Task: estimate the DFT (PBEsol) result for a 2D form of FeBrCl (constrained to the CuBrCl lattice).
Answer: WF 5.34 eV

Task: estimate the DFT-LDA result for a 2D form of TaTe₂.
Answer: WF 5.18 eV